Computed values

Formula & Case & Method & Remark & Result \\
\hline
amorphous 5:1:6 indium-gallium-zinc oxide & O atom (neighbours Zn at 2.01 Å (which has 5 O), Zn at 2.02 Å (4 O), Zn at 2.12 Å (4 O), In at 2.21 Å (5 O)), pristine, quenched model 7, 1 eV broadening, energies calibrated against the measured ZnO peak & r2SCAN with half a core hole & not checked against measurements; a learned potential made the glass & O K-edge XANES peak height (absolute cross section, peak 1 of 2) 0.96 Mb; peak absorption cross section at the oxygen K edge (2nd peak out of 2) 0.92 Mb \\
amorphous In-Ga-Zn oxide (In:Ga:Zn = 1:4:1) & O atom (neighbours Ga at 1.90 Å (which has 4 O), Ga at 1.92 Å (4 O), In at 2.08 Å (4 O); 2.44 Å from the defect) at an O vacancy (charge 0; the missing O was bonded to 3 Ga; nearest metals Ga at 1.4 Å, Ga at 1.7 Å, Ga at 2.0 Å, Ga at 3.3 Å and Ga at 3.7 Å), 1 eV broadening, energy scale calibrated to ZnO's measured peak & LAK with a full core hole on r2SCAN geometries & not checked against measurements; a learned potential made the glass; includes a lasting rearrangement of the glass & O K-edge XANES peak height (absolute cross section, peak 1 of 4) 1.09 Mb; peak absorption cross section at the oxygen K edge (2nd peak out of 4) 0.86 Mb; peak absorption cross section σ_peak at the oxygen K edge (3rd peak out of 4) 1.21 Mb; oxygen K-edge X-ray absorption cross section at peak 4 of 4 0.38 Mb \\
In-Zn-O in the amorphous phase (In:Zn at. ratio 2:1) & O atom (neighbours Zn at 2.06 Å (which has 4 O), In at 2.17 Å (5 O), In at 2.18 Å (6 O), In at 2.18 Å (5 O); 3.25 Å from the defect) at an O vacancy (charge 0; the missing O was bonded to 3 In and 1 Zn; nearest metals In at 1.6 Å, Zn at 1.8 Å, In at 2.0 Å, In at 2.9 Å and In at 3.7 Å), smeared by 1 eV, energy axis anchored to the peak position measured for ZnO & r2SCAN with half a core hole & not checked against measurements; a learned potential made the glass; includes a lasting rearrangement of the glass & O K-edge XANES peak height (absolute cross section, peak 1 of 2) 0.82 Mb; peak absorption cross section at the oxygen K edge (2nd peak out of 2) 1.33 Mb \\
amorphous InGaZnO4 of low density (5.24 g/cm³) & O atom (neighbours Ga at 1.86 Å (which has 4 O), In at 2.19 Å (5 O), In at 2.33 Å (5 O), In at 2.36 Å (5 O)), defect-free, quenched sample 5, 1 eV broadening, energy scale calibrated to ZnO's measured peak & r2SCAN with half a core hole & not checked against measurements; a learned potential made the glass & O K-edge XANES peak height (absolute cross section, peak 1 of 2) 0.88 Mb; peak absorption cross section at the oxygen K edge (2nd peak out of 2) 1.12 Mb \\
amorphous Ga-Zn oxide (Ga:Zn = 1:2) & O atom (neighbours Ga at 1.87 Å (which has 4 O), Zn at 1.99 Å (4 O), Zn at 2.12 Å (4 O), Zn at 2.16 Å (4 O)), defect-free, quenched sample 1, 1 eV broadening, energy scale calibrated to ZnO's measured peak & r2SCAN with a full core hole & not checked against measurements; a learned potential made the glass & O K-edge XANES peak height (absolute cross section, peak 1 of 2) 1.56 Mb; peak absorption cross section at the oxygen K edge (2nd peak out of 2) 0.52 Mb \\
In-Ga-O in the amorphous phase (In:Ga at. ratio 1:2) & O atom (neighbours Ga at 1.83 Å (which has 4 O), In at 2.10 Å (5 O), In at 2.26 Å (5 O)), pristine, quenched model 4, 1 eV broadening, energies calibrated against the measured ZnO peak & r2SCAN with a full core hole & not checked against measurements; a learned potential made the glass & O K-edge XANES peak height (absolute cross section, peak 1 of 3) 1.56 Mb; peak absorption cross section at the oxygen K edge (2nd peak out of 3) 0.93 Mb; peak absorption cross section σ_peak at the oxygen K edge (3rd peak out of 3) 0.43 Mb \\
amorphous Ga-Zn oxide (Ga:Zn = 5:1) & mean spectrum of 64 random O atoms, defect-free, 1 eV broadening, energy scale calibrated to ZnO's measured peak & r2SCAN with a full core hole & not checked against measurements; a learned potential made the glass & absorption cross-section at the only O K-edge peak 1.08 Mb \\
amorphous 2:1:3 indium-gallium-zinc oxide & O atom (of a hydroxyl; neighbours In at 2.12 Å (which has 4 O), In at 2.32 Å (5 O), In at 2.60 Å (6 O); H at 0.973 Å; 0.97 Å from the defect) at interstitial H (charge +1; as a hydroxyl; nearest metals In at 2.5 Å, In at 2.7 Å, In at 2.8 Å, Zn at 2.9 Å and Zn at 3.1 Å), smeared by 1 eV, energy axis anchored to the peak position measured for ZnO & r2SCAN with a full core hole & not checked against measurements; a learned potential made the glass & O K-edge XANES peak height (absolute cross section, peak 1 of 2) 1.11 Mb; peak absorption cross section at the oxygen K edge (2nd peak out of 2) 1.10 Mb \\
amorphous 1:3:6 indium-gallium-zinc oxide & O atom (neighbours Ga at 1.86 Å (which has 4 O), Ga at 1.90 Å (4 O), Zn at 2.05 Å (4 O), Zn at 2.10 Å (4 O)), pristine, quenched model 8, 1 eV broadening, energies calibrated against the measured ZnO peak & r2SCAN with half a core hole & not checked against measurements; a learned potential made the glass & absorption cross-section at the only O K-edge peak 1.94 Mb \\
In-Zn-O in the amorphous phase (In:Zn at. ratio 1:1) & O atom (neighbours Zn at 2.10 Å (which has 4 O), In at 2.19 Å (5 O), Zn at 2.21 Å (5 O), In at 2.30 Å (6 O); 2.35 Å from the defect) at an O vacancy (charge +2; the missing O was bonded to 2 In and 2 Zn; nearest metals Zn at 2.1 Å, In at 2.3 Å, Zn at 2.5 Å, In at 3.0 Å and In at 3.6 Å), smeared by 1 eV, energy axis anchored to the peak position measured for ZnO & r2SCAN with half a core hole & not checked against measurements; a learned potential made the glass; includes a lasting rearrangement of the glass & O K-edge XANES peak height (absolute cross section, peak 1 of 2) 1.37 Mb; peak absorption cross section at the oxygen K edge (2nd peak out of 2) 0.80 Mb \\
Ga-Zn-O in the amorphous phase (Ga:Zn at. ratio 1:5) & O atom (neighbours Zn at 1.85 Å (which has 3 O), Zn at 1.94 Å (4 O), Zn at 1.95 Å (4 O)), pristine, quenched model 1, 1 eV broadening, energies calibrated against the measured ZnO peak & r2SCAN with half a core hole & not checked against measurements; a learned potential made the glass & O K-edge XANES peak height (absolute cross section, peak 1 of 3) 1.06 Mb; peak absorption cross section at the oxygen K edge (2nd peak out of 3) 0.75 Mb; peak absorption cross section σ_peak at the oxygen K edge (3rd peak out of 3) 0.56 Mb \\
amorphous In-Ga-Zn oxide (In:Ga:Zn = 1:1:2) & O atom (neighbours Zn at 1.97 Å (which has 4 O), Zn at 2.03 Å (4 O), In at 2.08 Å (5 O), In at 2.15 Å (5 O)), defect-free, quenched sample 8, 1 eV broadening, energy scale calibrated to ZnO's measured peak & r2SCAN with a full core hole & not checked against measurements; a learned potential made the glass & O K-edge XANES peak height (absolute cross section, peak 1 of 3) 0.78 Mb; peak absorption cross section at the oxygen K edge (2nd peak out of 3) 0.98 Mb; peak absorption cross section σ_peak at the oxygen K edge (3rd peak out of 3) 0.45 Mb \\
In-Ga-O in the amorphous phase (In:Ga at. ratio 2:1) & O atom (neighbours Ga at 1.86 Å (which has 3 O), In at 2.06 Å (5 O), In at 2.11 Å (5 O); 2.39 Å from the defect) at an O vacancy (charge 0; the missing O was bonded to 2 In and 1 Ga; nearest metals Ga at 1.6 Å, In at 1.9 Å, In at 2.6 Å, Ga at 3.1 Å and In at 3.6 Å), smeared by 1 eV, energy axis anchored to the peak position measured for ZnO & r2SCAN with a full core hole & not checked against measurements; a learned potential made the glass & O K-edge XANES peak height (absolute cross section, peak 1 of 3) 0.81 Mb; peak absorption cross section at the oxygen K edge (2nd peak out of 3) 0.89 Mb; peak absorption cross section σ_peak at the oxygen K edge (3rd peak out of 3) 0.40 Mb \\
amorphous In-Ga-Zn oxide (In:Ga:Zn = 3:1:2) & O atom (neighbours Zn at 1.90 Å (which has 4 O), In at 2.05 Å (5 O), In at 2.08 Å (6 O)), defect-free, quenched sample 7, 1 eV broadening, energy scale calibrated to ZnO's measured peak & r2SCAN with half a core hole & not checked against measurements; a learned potential made the glass & O K-edge XANES peak height (absolute cross section, peak 1 of 2) 0.95 Mb; peak absorption cross section at the oxygen K edge (2nd peak out of 2) 0.49 Mb \\
Ga-Zn-O in the amorphous phase (Ga:Zn at. ratio 1:1) & O atom (neighbours Ga at 1.86 Å (which has 5 O), Zn at 1.93 Å (4 O), Zn at 1.95 Å (5 O); 3.22 Å from the defect) at an O vacancy (charge +2; the missing O was bonded to 1 Ga and 3 Zn; nearest metals Ga at 2.5 Å, Zn at 2.6 Å, Zn at 2.7 Å, Zn at 2.8 Å and Ga at 3.6 Å), smeared by 1 eV, energy axis anchored to the peak position measured for ZnO & r2SCAN with half a core hole & not checked against measurements; a learned potential made the glass; includes a lasting rearrangement of the glass & O K-edge XANES peak height (absolute cross section, peak 1 of 4) 1.08 Mb; peak absorption cross section at the oxygen K edge (2nd peak out of 4) 1.12 Mb; peak absorption cross section σ_peak at the oxygen K edge (3rd peak out of 4) 0.57 Mb; oxygen K-edge X-ray absorption cross section at peak 4 of 4 0.45 Mb \\
amorphous In-Zn oxide (In:Zn = 5:1) & O atom (neighbours In at 2.12 Å (which has 5 O), In at 2.12 Å (6 O), In at 2.18 Å (6 O), Zn at 2.32 Å (5 O)), defect-free, quenched sample 7, 1 eV broadening, energy scale calibrated to ZnO's measured peak & r2SCAN with a full core hole & not checked against measurements; a learned potential made the glass & O K-edge XANES peak height (absolute cross section, peak 1 of 3) 0.98 Mb; peak absorption cross section at the oxygen K edge (2nd peak out of 3) 0.63 Mb; peak absorption cross section σ_peak at the oxygen K edge (3rd peak out of 3) 0.41 Mb \\
Ga₂O₃ in the amorphous phase & O atom (of a hydroxyl; neighbours Ga at 2.05 Å (which has 6 O), Ga at 2.12 Å (5 O), Ga at 2.19 Å (5 O); H at 0.979 Å; 0.98 Å from the defect) at interstitial H (charge +1; as a hydroxyl; nearest metals Ga at 2.5 Å, Ga at 2.5 Å, Ga at 2.6 Å, Ga at 2.8 Å and Ga at 2.8 Å), smeared by 1 eV, energy axis anchored to the peak position measured for ZnO & r2SCAN with half a core hole & not checked against measurements; a learned potential made the glass & O K-edge XANES peak height (absolute cross section, peak 1 of 2) 1.18 Mb; peak absorption cross section at the oxygen K edge (2nd peak out of 2) 1.58 Mb \\
In-Zn-O in the amorphous phase (In:Zn at. ratio 1:5) & O atom (neighbours Zn at 1.97 Å (which has 4 O), Zn at 2.04 Å (4 O), Zn at 2.11 Å (4 O), In at 2.11 Å (5 O)), pristine, quenched model 2, 1 eV broadening, energies calibrated against the measured ZnO peak & r2SCAN with half a core hole & not checked against measurements; a learned potential made the glass & O K-edge XANES peak height (absolute cross section, peak 1 of 3) 1.03 Mb; peak absorption cross section at the oxygen K edge (2nd peak out of 3) 1.37 Mb; peak absorption cross section σ_peak at the oxygen K edge (3rd peak out of 3) 0.52 Mb \\
amorphous In-Ga oxide (In:Ga = 1:5) & O atom (of a hydroxyl; neighbours Ga at 1.84 Å (which has 4 O), Ga at 1.89 Å (5 O); H at 1.027 Å; 1.03 Å from the defect) at interstitial H (charge +1; as a hydroxyl; nearest metals Ga at 2.3 Å, Ga at 2.5 Å, In at 2.8 Å, Ga at 2.8 Å and In at 3.3 Å), 1 eV broadening, energy scale calibrated to ZnO's measured peak & LAK with a full core hole on r2SCAN geometries & not checked against measurements; a learned potential made the glass; includes a lasting rearrangement of the glass & O K-edge XANES peak height (absolute cross section, peak 1 of 2) 0.72 Mb; peak absorption cross section at the oxygen K edge (2nd peak out of 2) 1.32 Mb \\
In-Ga-O in the amorphous phase (In:Ga at. ratio 3:1) & O atom (neighbours In at 2.06 Å (which has 5 O), In at 2.14 Å (5 O), In at 2.36 Å (6 O), In at 2.42 Å (6 O); 3.62 Å from the defect) at an O vacancy (charge +2; the missing O was bonded to 4 In; nearest metals In at 2.1 Å, In at 2.2 Å, In at 2.4 Å, In at 2.6 Å and In at 3.5 Å), smeared by 1 eV, energy axis anchored to the peak position measured for ZnO & r2SCAN with half a core hole & not checked against measurements; a learned potential made the glass; the structure isn't a minimum in HSE06 & O K-edge XANES peak height (absolute cross section, peak 1 of 4) 1.38 Mb; peak absorption cross section at the oxygen K edge (2nd peak out of 4) 0.85 Mb; peak absorption cross section σ_peak at the oxygen K edge (3rd peak out of 4) 0.78 Mb; oxygen K-edge X-ray absorption cross section at peak 4 of 4 0.44 Mb \\
amorphous 2:1:1 indium-gallium-zinc oxide & O atom (of a hydroxyl; neighbours In at 2.13 Å (which has 4 O), In at 2.39 Å (6 O), In at 2.57 Å (6 O); H at 0.968 Å; 0.97 Å from the defect) at interstitial H (charge +1; as a hydroxyl; nearest metals In at 2.6 Å, In at 2.8 Å, In at 2.8 Å, In at 3.0 Å and Ga at 3.1 Å), smeared by 1 eV, energy axis anchored to the peak position measured for ZnO & r2SCAN with a full core hole & not checked against measurements; a learned potential made the glass & O K-edge XANES peak height (absolute cross section, peak 1 of 2) 1.54 Mb; peak absorption cross section at the oxygen K edge (2nd peak out of 2) 0.49 Mb \\
amorphous 1:1:4 indium-gallium-zinc oxide & O atom (neighbours Ga at 1.86 Å (which has 4 O), Zn at 1.95 Å (4 O), Zn at 1.95 Å (4 O)), pristine, quenched model 5, 1 eV broadening, energies calibrated against the measured ZnO peak & r2SCAN with half a core hole & not checked against measurements; a learned potential made the glass & O K-edge XANES peak height (absolute cross section, peak 1 of 2) 1.01 Mb; peak absorption cross section at the oxygen K edge (2nd peak out of 2) 1.37 Mb \\
amorphous 1:2:1 indium-gallium-zinc oxide & mean spectrum of 8 random O atoms, pristine, quenched model 5, 1 eV broadening, energies calibrated against the measured ZnO peak & r2SCAN with half a core hole & not checked against measurements; a learned potential made the glass & absorption cross-section at the only O K-edge peak 1.06 Mb \\
amorphous In-Ga-Zn oxide (In:Ga:Zn = 2:3:1) & mean spectrum of 8 random O atoms, defect-free, quenched sample 4, 1 eV broadening, energy scale calibrated to ZnO's measured peak & LAK with a full core hole on r2SCAN geometries & not checked against measurements; a learned potential made the glass & O K-edge XANES peak height (absolute cross section, peak 1 of 2) 0.80 Mb; peak absorption cross section at the oxygen K edge (2nd peak out of 2) 0.86 Mb \\